{"formula": "gas-phase dissociative ionization e⁻ + P(tBu) → P + tBu⁺ + 2 e⁻", "xc": "CCSD(T)//ωB97X-D3(BJ)", "remark": "not checked against measurements", "thermochemical threshold Eth(0 K) [eV]": 9.18}
{"formula": "non-crystalline In–Ga–Zn oxide with [In]:[Ga]:[Zn] = 2:1:3", "case": "O atom (neighbours Ga at 1.86 Å (which has 4 O), Zn at 2.02 Å (4 O), Zn at 2.04 Å (4 O), In at 2.20 Å (5 O)), quenched sample no. 2, free of defects", "xc": "r²SCAN ΔSCF", "remark": "not checked against measurements; a learned potential made the glass", "O 1s core-level shift (CLS) from the mean O binding energy in the pristine film [eV]": 0.74}
{"formula": "a shorted capacitor of tetragonal (P4mm) PbTiO3 (001) between Pt(001) electrodes", "case": "17 cation planes thick, ending in TiO2, fcc Pt strained to fit the film, abrupt single-domain model, with Nb in place of all the outermost cations at its top interface, polarized toward the top interface", "xc": "TASK on r²SCAN+rVV10 geometries", "remark": "not checked against measurements", "n-type Schottky barrier shift at the top interface with respect to the stoichiometric case [eV]": 0.48}
{"formula": "Pca2_1 ZrO2 (100) slab in vacuum (4 cation layers)", "case": "c as the polar axis, uptake of 2 H2O per surface in a 26 Å² cell", "xc": "r²SCAN+rVV10", "remark": "the same calculation in HSE06 missed its lab check; sensitive to the arrangement of H; the k-mesh can miss a band edge", "E_vac − E_VBM(bulk) averaged over both surfaces [eV]": 6.28}
{"formula": "gas-phase oxidative addition Pt(acac)2 + HCl → PtH(acac)2Cl", "case": "acac: acetylacetonate", "xc": "PBE0-D3(BJ)//ωB97X-D3(BJ)", "remark": "the same calculation in ωB97M-V missed its lab check on transition metals' reaction enthalpies; a species has a lower, rearranged form", "enthalpy change from reactants to products at 298 K [kJ/mol]": 13.7}
{"formula": "CHNH_ad on N-term. ε-TaN(10-11)", "xc": "rev-vdW-DF2", "d_min(C–Ta), adsorbate C to surface Ta [Å]": 2.20, "d_min(N–Ta), adsorbate N to surface Ta [Å]": 2.11, "adsorbate C–H bond length [Å]": 1.10, "adsorbate C–N bond length [Å]": 1.42, "adsorbate N–H bond length [Å]": 1.02}
{"formula": "elementary step acac* → CH3CCHC(CH3)O* + O* on CoSi(100) terminated by both Co and Si", "case": "acac: acetylacetonate", "xc": "rev-vdW-DF2", "remark": "not checked against measurements", "ΔrE for separately adsorbed species [eV]": -0.05}
{"formula": "ZnF2(110)", "case": "ligand transfer F* + SiHCl(CH3)2 → Cl* + SiHF(CH3)2, which hands Cl to a top Zn atom (originally bonded to 5 F), 1.65 nm² cell", "xc": "rev-vdW-DF2//r²SCAN+rVV10", "remark": "not checked against measurements", "initial-state adsorption energy E_ads (negative values indicate binding) [eV]": -0.95, "reaction energy from the separated reactants to the separated products [eV]": -0.46, "reaction energy with products still adsorbed, relative to the separated reactants [eV]": -0.86, "energy to desorb the gaseous product [eV]": 0.40, "energy of reaction from isolated reactants to desorbed products, with the surface in its most stable structure found [eV]": -0.65}
{"formula": "polar orthorhombic (Pca21) Hf0.5Zr0.5O2 with La on 6.25% of the cation sites and compensating vacancies on 1.56% of the O sites", "case": "(001) film at +1% biaxial strain, one quasi-random Hf15Zr15La2O63 cell, uniform polarization reversal through the tetragonal structure", "xc": "HSE06 on r²SCAN+rVV10 geometries", "remark": "not checked against measurements; the tetragonal structure is no minimum here, so the path may pass by others", "ferroelectric switching energy barrier [meV per formula unit]": 59.3}
{"formula": "the gas-phase ion-pair formation e⁻ + HfCl3(OAc) → HfCl2(OAc)⁺ + Cl⁻ + e⁻", "xc": "PBE0-D3(BJ)//ωB97X-D3(BJ)", "remark": "not checked against measurements", "thermochemical threshold Eth(0 K) [eV]": 7.93}
{"formula": "gas-phase ion-pair formation e⁻ + TiCp2Me → TiCp2⁺ + CH3⁻ + e⁻", "xc": "r²SCAN-D4//ωB97X-D3(BJ)", "remark": "not checked against measurements", "thermochemical threshold Eth(0 K) [eV]": 7.92}
{"formula": "gas-phase reaction NbCl5 + H2O → NbCl4(OH) + HCl", "xc": "ωB97M-V//PBE0-D3(BJ)", "remark": "not checked against measurements; the barrier from the reactants' complex may be much higher", "Δ‡H (one step, 298 K, from separated reactants) [kJ/mol]": 12.2, "activation Gibbs energy ΔG‡ at 298 K and 1 bar for a single step, with separated reactants as the zero of energy [kJ/mol]": 54, "activation Gibbs energy ΔG‡ at 500 K and 1 bar for a single step, with separated reactants as the zero of energy [kJ/mol]": 83, "activation Gibbs energy ΔG‡ at 700 K and 1 bar for a single step, with separated reactants as the zero of energy [kJ/mol]": 111}
{"formula": "InGaZnO4 in a low-density amorphous state at 5.24 g/cm³", "case": "O atom (bonded to 2 In, 1 Ga and 1 Zn at 1.88 to 2.29 Å), quenched sample no. 2, free of defects", "xc": "r²SCAN with semicore states", "remark": "such values missed their lab check; a learned potential made the glass; the sign means little, as η is near 1", "C_Q(¹⁷O) [MHz]": -2.80}
{"formula": "EtNH2 adsorbed on Ir(111), with a quarter layer of O in fcc hollows (2×2)", "case": "0.98 intact molecules per nm²", "xc": "vdW-DF2", "d_min(N_ads-Ir_surf) [Å]": 2.25}
{"formula": "amorphous indium gallium oxide with an atomic In:Ga ratio of 1:1", "case": "Ga atom (bonded to 3 O and 1 H; to 4 O without the defect; 1.72 Å from the defect) at an O vacancy holding two H (charge +2; as one H on metal and a hydroxyl; the missing O was bonded to 1 In and 2 Ga; nearest metals Ga at 1.8 Å, Ga at 1.9 Å, In at 2.4 Å, Ga at 3.4 Å and In at 3.8 Å)", "xc": "LAK on r²SCAN geometries", "remark": "such values missed their lab check; a learned potential made the glass", "⁷¹Ga quadrupolar coupling constant C_Q [MHz]": -29.9}
{"formula": "polar orthorhombic (Pca21) ZrO2 with Y on 3.12% of the cation sites and F on 1.56% of the anion sites", "case": "stress-free, one quasi-random Zr31YO63F cell, uniform polarization reversal with the polar and spacer layers swapping roles", "xc": "DFT-PBEsol", "remark": "the same calculation in r2SCAN+rVV10 missed its lab check; real films switch at far lower fields", "intrinsic Ec from the steepest slope of the path (forward) [MV/cm]": 10.5, "intrinsic coercive field from max. dE/dP along the path, backward switching [MV/cm]": 8.7}